Calculated properties

* TaN(001)/amorphous HfO2/TaN(001), Ta atom (bonded to 6 N at 2.21 to 2.29 Å and 1 Ta at 2.75 Å; 2.2 Å into the electrode from the electrode's outer plane) in a stack: LAK ΔSCF on r2SCAN geometries (remark: atoms' shifts narrowly missed their lab check; one small model of the interface) Ta 4f BE shift vs. TaF5(g) (solid from EF, gas from E_vac) -12.09 eV, relative Ta 4f binding energy (mean line inside the electrode set to zero) -0.43 eV